Calculated properties

Q: What does r2SCAN+rVV10 give for O<sub>6</sub>TeTl<sub>2</sub> [P2/c]?
A: The net magnetic moment is 0.00 μB/atom.

Task: estimate the the RPA on the volume (on r2SCAN's orbitals) result for GaAl3O6 [P-1].
Answer: volume by the RPA 9.67 Å³ per atom

Task: estimate the r2SCAN+U result for orthorhombic aluminium tungstate.
Answer: volume 15.4 Å³/atom

Q: What does r2SCAN+rVV10 give for CaMoO<sub>3</sub> [Imma]?
A: The largest atomic moment is 0.85 μB, the magnetisation is 0.00 T, the size of the spin polarisation at Fermi level is 0.00 % and the lead of parallel spins over the best other order is -103.9 meV per magnetic atom.

Task: estimate the r²SCAN result for HfN<sub>3</sub>Ta [Pcca].
Answer: formation energy -1.59 eV/atom

Task: estimate the r²SCAN result for Co<sub>11</sub>Cr<sub>5</sub>Ga<sub>8</sub> [P-42m].
Answer: bulk modulus 166 GPa

Task: estimate the diffusion Monte Carlo on cohesion (with LDA's fixed nodes) result for Al<sub>2</sub>C<sub>2</sub>Ca [P-3m1].
Answer: cohesive energy by diffusion Monte Carlo 5.18 eV per atom

Q: What does r²SCAN give for CaGaNb<sub>6</sub> [P4/nmm]?
A: The density is 7.11 g/cm³, the energy above competing phases is 129 meV/atom, the cohesive energy is 5.46 eV/atom and the states at Fermi level is 1.03 per eV per atom.

Task: estimate the r²SCAN result for RbNaCoMnSe3 [C2/c] (remark: the magnetic order is undecided).
Answer: largest atomic moment 4.19 μB, magnetisation 0.12 T and lead of parallel spins over the best other order -140 meV per magnetic atom

Task: estimate the r²SCAN result for GePt<sub>4</sub> [I4/mmm].
Answer: formation energy -0.26 eV/atom

Q: What does r²SCAN give for La2NiGa3 [P6/mmm]?
A: The net magnetic moment is 0.00 μB/atom.

Task: estimate the r2SCAN+rVV10 result for CrTeAt [I41md].
Answer: largest atomic moment 3.24 μB, magnetisation 0.38 T and lead of parallel spins over the best other order 20 meV per magnetic atom

Q: What does r2SCAN+rVV10 give for CaSe<sub>4</sub>Sn<sub>3</sub> [Pm-3m]?
A: The net magnetic moment is 0.00 μB/atom.

Q: What does r2SCAN+rVV10 give for CoHfS3 [P-3m1]?
A: The computed band gap is 0.17 eV.

Task: estimate the r2SCAN+rVV10 result for Fe<sub>4</sub>NbSn<sub>2</sub>Zr(103) surface [P4/mmm].
Answer: work function 4.01 eV

Task: estimate the r2SCAN+U result for Mg<sub>2</sub>O<sub>3</sub>V(10-13) surface [P-3m1] (remark: may be polar).
Answer: surface energy 1.60 J/m2

Task: estimate the r²SCAN result for PdZn<sub>11</sub> [P6<sub>3</sub>/mmc].
Answer: formation energy -0.14 eV/atom

Task: estimate the G0W0@HSE06 with spin-orbit coupling result for 4H-germanium [P6<sub>3</sub>/mmc].
Answer: inversion energy by G0W0 (negative if inverted) 0.60 eV, margin of the class by G0W0 0.60 eV and lasting inversion energy by G0W0 0.60 eV

Q: What does r²SCAN give for O<sub>6</sub>SiTi<sub>2</sub> [P222]?
A: The formation energy is -3.19 eV/atom.

Task: estimate the r2SCAN+rVV10 result for CeNb<sub>2</sub>Sb<sub>4</sub> [P2<sub>1</sub>/m].
Answer: computed band gap 0.00 eV

Q: What does r²SCAN give for B<sub>20</sub>P<sub>20</sub>Si [I-4m2]?
A: The bulk modulus is 167 GPa.

Q: What does r²SCAN give for CCa<sub>3</sub>Te [C2/m] (remark: the magnetic order is undecided)?
A: The net magnetic moment is 0.02 μB/atom.

Q: What does r²SCAN give for Ba<sub>4</sub>C<sub>3</sub>Sn [C2/m]?
A: The volume is 33.5 Å³/atom.

Task: estimate the r²SCAN result for F<sub>6</sub>NbZn [P2<sub>1</sub>].
Answer: net magnetic moment 0.00 μB/atom